Computed values

ZrGeSiN4 (space group Imma, orthorhombic), +1% biaxial strain in (001), no Poisson relaxation by r2SCAN → average nearest-neighbor distance ⟨dNN⟩ 1.901 Å, shortest bond length from N to its first coordination sphere 1.763 Å, largest N–ligand distance in the first coordination shell 2.189 Å
La2Cu2ZnCd (space group P-3m1, trigonal) by r2SCAN+rVV10 → average volume per atom 22.3 A^3/atom
CsK2TlCl4 (space group P2/m), +1.5% biaxial strain in the (010) plane, other dimensions held by PBEsol → hole conductivity effective mass (directional harmonic mean) 1.865 mₑ, median optical transition energy 8.573 eV, elastic strain energy 1.580 meV/atom, average of the two in-plane principal stresses (tension taken as positive) 0.587 GPa
KRbCd2Sb2Cl12 (space group C2, monoclinic) by r2SCAN → density 2.959 g cm⁻³, average nearest-neighbor distance ⟨dNN⟩ 2.696 Å, lattice parameter along the a axis 15.47 Å, length of lattice vector b 11.97 Å, unit cell dimension c 6.884 Å, cell angle beta (conventional cell) 116.3 °
Hf4Mo3 (space group C2/m, monoclinic) by r2SCAN → average distance from the Hf site to its 14 nearest neighbors 3.102 Å
TiMoPt4Ag2 (space group P-4m2) by HISS → magnetic moment per atom 0.52 μB per atom
Cd2Hf3O8 (space group C2/m, monoclinic) by PBEsol → CBM effective mass 0.40 mₑ
Bi3SbS3 (space group P21/m, monoclinic) by PET-OMAD-S (machine-learned potential) → Hill shear modulus 19.09 GPa, E_VRH 47.53 GPa, isotropic Poisson ratio (VRH) 0.245, speed of sound (longitudinal, polycrystalline) 2.900 km/s, transverse sound velocity vt of the polycrystalline aggregate 1.685 km/s, Debye temperature ΘD from the average sound velocity 179.5 K
La4PdAg3 (space group Pmm2, orthorhombic), biaxial ε∥ = -1.5%, (001) plane by PBEsol → density of states within about 0.2 eV of the Fermi energy 0.990 states/eV per atom, elastic strain energy 1.896 meV/atom, average of the two in-plane principal stresses (tension taken as positive) -0.779 GPa
Sc2S3 (space group Fddd, orthorhombic) by r2SCAN+D3(BJ) → average volume per atom 20.9 A^3/atom
TiNb2AlC2 (space group P63/mmc), +3.38% shear strain between [1-100] and [0001] by r2SCAN → computed band-gap energy 0.00 eV
Si2GeO6 (space group C2, monoclinic) by PBEsol (remark: without LO-TO splitting) → highest optical phonon frequency at Γ 1098 cm^-1
Fe2Co2Pd4As3P (space group Fmm2, orthorhombic), +1.2% shear deformation between [010] and [001] by r2SCAN+rVV10 → density of states within about 0.4 eV of the Fermi energy 0.742 states/eV per atom, elastic strain energy 0.166 meV/atom, τ 0.340 GPa
RbRuS2 (space group C2/c, monoclinic), at p = 3 GPa by PBEsol → average volume per atom 22.6 A^3/atom
Y4GeBiSe2 (space group Imma, orthorhombic), at p = 1.5 GPa by WC → density of states within about 0.4 eV of the Fermi energy 0.283 states/eV per atom
La2CoSn (space group Pnma, orthorhombic) by PBEsol → average volume per atom 26.7 A^3/atom
CuInF4 (space group P-43m, cubic), at p = 4 GPa by r2SCAN (remark: doubtful) → average volume per atom 15.7 A^3/atom
C3Se8 (space group P-1, triclinic), at p = 1.5 GPa by MACE-MPA-0+D3(BJ) (machine-learned potential) → average volume per atom 22.0 A^3/atom
WMo3VC5 (space group Amm2, orthorhombic), under uniaxial strain of -1% in the [001] direction by CHGNet 0.3.0 (machine-learned potential) → average volume per atom 10.2 A^3/atom
Ti2FeN (space group R-3m, rhombohedral) by PBEsol+SOC → magnetic moment per atom 0.26 μB per atom
In6AlAs6P (space group R3m), -3% biaxial strain in the (0001) plane by PBEsol → average volume per atom 25.9 A^3/atom
LaPtAuIn2 (space group P4/nmm, tetragonal) by PBEsol → density 11.06 g cm⁻³, average nearest-neighbor distance ⟨dNN⟩ 2.803 Å, lattice parameter along the a axis 4.488 Å, unit cell dimension c 11.34 Å, average distance from the Au site to its 4 nearest neighbors 2.725 Å
Cr3WTi2C6 (space group C2/m, monoclinic), under uniaxial strain of -4.5% in the [010] direction by r2SCAN → largest Cr–ligand distance in the first coordination shell 2.129 Å, mean lateral strain ε_lat 1.132 %
TiMoS3Se (space group R3m, rhombohedral) by LDA → density of states within about 0.2 eV of the Fermi energy 0.344 states/eV per atom